Simulation summary

solid Ga(iPr-guan)(NMe2)2, molecular crystal, space group P21/c, 4 formula units per primitive cell by rev-vdW-DF2 => density ρ 1.241 g/cm3, unit cell dimension along the unique axis 13.708 Å
splitting of Ir(C$_{2}$H$_{5}$)F$_{5}$* into co-products IrF$_{5}$* and C$_{2}$H$_{5}$* on the (111) face of iridium by RPBE//rev-vdW-DF2 (remark: this method puts whole depositions too far uphill) => reaction energy for separately adsorbed reactants and products 0.20 eV